Simulation summary

1. HoCu4Ag in F-43m: r2SCAN meta-GGA average Bader charge of Ho 1.57 e, average Bader charge of Cu -0.29 e, average Bader charge of Ag -0.40 e
2. Sc9Zr4Al11 in Cmmm: r2SCAN meta-GGA Sc 3d PDOS per atom integrated over occupied states 1.9, E_F-referenced center of mass of the occupied Sc 3d partial DOS -1.58 eV, Zr 4d PDOS per atom integrated over occupied states 3.3, E_F-referenced center of mass of the occupied Zr 4d partial DOS -1.56 eV, Al 3p PDOS per atom integrated over occupied states 2.4, E_F-referenced center of mass of the occupied Al 3p partial DOS -2.52 eV
3. Cr2MnSnN in P4/mmm: r2SCAN meta-GGA ε_1 at 633 nm -0.17, imaginary permittivity ε″ at 633 nm 18
4. AgV2O6H in C2/c: r2SCAN meta-GGA electron effective mass along a direction 11° from [001] 2.8 mₑ, m_e* at 11° from the (100) plane normal 6.1 mₑ, electron effective mass along [010] 8.5 mₑ